gas-phase ion-pair formation e⁻ + BH2(tBu) → BH(tBu)⁺ (rearranged) + H⁻ + e⁻ by r²SCAN-D4//ωB97X-D3(BJ) (remark: not checked against measurements) → thermochemical reaction threshold ΔE(0 K) 9.30 eV